Calculated properties

DFT (r2SCAN) predicts that ZrTa4 [#69] has a mass density of 14.31 g/cm3, an average nearest-neighbor distance ⟨d_NN⟩ of 2.838 Å, an a of 3.335 Å, a lattice parameter b of 4.736 Å, a unit cell dimension c of 23.95 Å and an average Zr-site bond length (8 nearest neighbors) of 2.972 Å.
DFT (PBEsol) predicts that FeCuNi5 [Imm2] has a mass density of 9.217 g/cm3, an average nearest-neighbor distance ⟨d_NN⟩ of 2.443 Å, an a of 2.462 Å, a lattice parameter b of 3.510 Å, a unit cell dimension c of 17.22 Å and an average Cu-site bond length (12 nearest neighbors) of 2.479 Å.
DFT (r2SCAN) predicts that InGa2BSb4 [#160] has a mass density of 5.645 g/cm3, an average nearest-neighbor distance ⟨d_NN⟩ of 2.545 Å, an a of 4.258 Å, a unit cell dimension c of 42.26 Å and a mean distance between the Sb site and its first-shell neighbors of 2.623 Å.
DFT (r2SCAN) gives Sc2In2Al3Sb7 [#8] a mass density of 5.788 g/cm3, an average nearest-neighbor distance ⟨d_NN⟩ of 2.869 Å, an a of 13.10 Å, a lattice parameter b of 5.898 Å, a unit cell dimension c of 9.413 Å and a ∠(a, c) of the conventional cell of 98.69 °.
DFT (PBEsol) predicts that LaNiAs [#194] has a mass density of 7.587 g/cm3, an average nearest-neighbor distance ⟨d_NN⟩ of 2.629 Å, an a of 4.122 Å, a unit cell dimension c of 8.106 Å and an average As-site bond length (3 nearest neighbors) of 2.380 Å.
DFT (r2SCAN) gives Ta4Rh [#87] a mass density of 16.08 g/cm3, an average nearest-neighbor distance ⟨d_NN⟩ of 2.799 Å, an a of 7.176 Å, a unit cell dimension c of 3.316 Å and an average Rh-site bond length (8 nearest neighbors) of 2.799 Å.
DFT (PBEsol) predicts that TiNbSe4 [#12] has a mass density of 5.392 g/cm3, an average nearest-neighbor distance ⟨d_NN⟩ of 2.490 Å, an a of 15.09 Å, a lattice parameter b of 5.069 Å, a unit cell dimension c of 7.784 Å and a ∠(a, c) of the conventional cell of 109.1 °.
DFT (r2SCAN) gives Li3Y3Pd2PtSi3 [Imm2] a mass density of 6.489 g/cm3, an average nearest-neighbor distance ⟨d_NN⟩ of 2.761 Å, an a of 4.542 Å, a lattice parameter b of 13.65 Å, a unit cell dimension c of 6.434 Å and an average Y-site bond length (8 nearest neighbors) of 2.785 Å.
DFT (r2SCAN) gives CoPdGe2Si2 [R-3m] a mass density of 6.695 g/cm3, an average nearest-neighbor distance ⟨d_NN⟩ of 2.397 Å, an a of 3.977 Å, a unit cell dimension c of 19.93 Å and an average Co-site bond length (8 nearest neighbors) of 2.403 Å.
DFT (PBEsol) gives Zn2Si2P3Sb [C2] a mass density of 4.054 g/cm3, an average nearest-neighbor distance ⟨d_NN⟩ of 2.318 Å, an a of 12.03 Å, a lattice parameter b of 5.503 Å, a unit cell dimension c of 5.549 Å and a ∠(a, c) of the conventional cell of 116.4 °.
DFT (r2SCAN) predicts that YLuPt2In4 [Amm2] has a mass density of 10.65 g/cm3, an average nearest-neighbor distance ⟨d_NN⟩ of 2.809 Å, an a of 7.587 Å, a lattice parameter b of 4.388 Å, a unit cell dimension c of 10.43 Å and an average Pt-site bond length (9 nearest neighbors) of 2.877 Å.
DFT (PBEsol) predicts that Ta2FeZn [P4/mmm] has a mass density of 13.63 g/cm3, an average nearest-neighbor distance ⟨d_NN⟩ of 2.656 Å, an a of 2.864 Å, a unit cell dimension c of 7.174 Å and an average Ta-site bond length (13 nearest neighbors) of 2.800 Å.